DFT results

Task: estimate the rev-vdW-DF2//r2SCAN+rVV10 result for the reaction Al-O-H* + InMe3 → Al-O-InMe2* + CH4 (next cycle's ligand exchange; following O-H* + AlMe3 → O-AlMe2* + CH4 and then O-AlMe2* + H2O → O-AlMe(OH)* + CH4 and then O-AlMe(OH)* + H2O → O-Al(OH)2* + CH4; the grafted Al is bonded to one O and one OH of the surface) on α-cristobalite SiO2(101) with a single-silanol density of 4.9 nm⁻² (computational cell spanning 1.63 nm^2) (remark: not checked against measurements; the reference surface relaxed to a lower form; the starting fragment isn't quite the equation's).
Answer: energy of adsorption of the unreacted species (exothermic taken as negative) -0.95 eV, final-state energy with the by-product desorbed, referenced to the isolated reactants -1.92 eV, reaction energy from isolated reactants to adsorbed products (before desorption) -2.13 eV and desorption energy of the gas-phase product 0.21 eV